First-principles data

Calculations on an intermetallic Mg<sub>4</sub>Rh<sub>3</sub>Cu(100) slab in #139 (thickness t = 4.4 Å) with PBEsol yield a work function Φ of 3.8 eV. Calculations on the (110) surface of Sc2RuNi in P4/mmm (9.0 Å film) with BEEF-vdW yield a work function Φ of 4.1 eV. Calculations on the (110) surface of Hf2CuGa in Fm-3m (4.6 Å film) with PBEsol yield a work function Φ of 4.2 eV. Calculations on an intermetallic Ru<sub>2</sub>NiAl<sub>2</sub>(110) slab in #107 (thickness t = 8.3 Å) with MVS yield a work function Φ of 4.9 eV. Calculations on a GeNiP<sub>3</sub>(010) slab in #9 (thickness t = 21.1 Å) with r²SCAN+rVV10 yield a work function Φ of 4.6 eV. Calculations on a (001)-cut slab of intermetallic Ta<sub>2</sub>W (about 10 Å thick, with niobium in place of the outermost tantalum) with vdW-DF3-opt2 yield a work function Φ of 4.1 eV. Calculations on an intermetallic Ca<sub>3</sub>Mg<sub>2</sub>Al(110) slab in #123 (thickness t = 10.8 Å) with LDA yield a work function Φ of 3.2 eV. With PBEsol, we obtain for an intermetallic La<sub>3</sub>IrNi<sub>2</sub>Zn<sub>3</sub>(10-10) slab in #189 (thickness t = 12.3 Å) a work function Φ of 2.7 eV. With rev-vdW-DF2, we obtain for an intermetallic IrNi(10-10) slab in #166 (thickness t = 6.1 Å) a work function Φ of 5.3 eV. With HSE06, we obtain for an intermetallic MgY<sub>4</sub>In<sub>3</sub>(100) slab in #139 (thickness t = 5.2 Å) a work function Φ of 3.6 eV. With r²SCAN+SOC, we obtain for an As-on-O substitution in a sheet of germanium monoxide (GeO) (doped with 12.5% arsenic) (remark: doubtful) a work function Φ of 4.9 eV. With HSE06, we obtain for an intermetallic Hf<sub>6</sub>Fe<sub>5</sub>Ni(001) slab in #71 (thickness t = 19.8 Å) a work function Φ of 4.2 eV.